We ran DD-r²SCAN on gallium incorporated on the silicon sublattice neighboring vanadium incorporated on the silicon sublattice in 4H-silicon carbide in P6₃mc (on a hexagonal Si lattice site and a quasi-cubic Si lattice site, respectively, total spin moment 0 μB in the 0 charge state and 1 μB in the -1 charge state) (remark: such barriers missed their lab check, and real ones can be far lower) and found that its Eb,n (classical, CC diagram, q = 0 before capture) is 1.53 eV, its Marcus barrier for electron capture in charge state 0 is 1.48 eV, its classical barrier for hole capture at charge state -1 (configuration-coordinate diagram) is 1.40 eV and its nonradiative hole capture barrier in the Marcus approximation, charge state -1 before capture is 1.22 eV.
When phosphorus incorporated on the silicon sublattice neighboring an oxygen interstitial (P_Si–Oᵢ) in alpha-quartz silicon dioxide in P3₂21 (M_tot = 0 μ_B at q = +1, M_tot = 1 μ_B at q = 0, metastable state at q = 0) is calculated with HISS (remark: a lower electronic state was found; one vibration describes it poorly; such barriers missed their lab check, and real ones can be far lower), the classical barrier for hole capture at charge state 0 (configuration-coordinate diagram) is 0.17 eV.
When nitrogen incorporated on the oxygen sublattice neighboring tin incorporated on the indium sublattice (N_O–Sn_In) in monoclinic IGZO in P2/m (In and O sites in an ordered cation arrangement, the In site with 6 O neighbours (mean distance 2.19 Å), the O site with 3 In + 1 Zn (mean distance 2.12 Å), net moment of 2 μB in charge state +2 and 1 μB in charge state +1, taking the metastable configuration of charge state +1) is calculated with r2SCAN (remark: one charge is never the lowest (negative U); the pair isn't bound at some charges; one charge would lose its carrier to a band; from an extrapolated curve; such barriers missed their lab check, and real ones can be far lower), the Eb,n (classical, CC diagram, q = +2 before capture) is 0.68 eV, the Marcus barrier for electron capture in charge state +2 is 0.98 eV, the classical barrier for hole capture at charge state +1 (configuration-coordinate diagram) is 0.38 eV and the nonradiative hole capture barrier in the Marcus approximation, charge state +1 before capture is 0.39 eV.
When an oxygen interstitial (Oᵢ) in ordered Hf₀.₅Zr₀.₅O₂ in Pc (M_tot = 0 μ_B at q = +2, M_tot = 1 μ_B at q = +1, metastable state at q = +1) is calculated with r2SCAN (remark: one charge is never the lowest (negative U); the carrier changes its orbital on the way; from an extrapolated curve; such barriers missed their lab check, and real ones can be far lower), the Eb,n (classical, CC diagram, q = +2 before capture) is 0.06 eV and the Marcus barrier for electron capture in charge state +2 is 0.00 eV.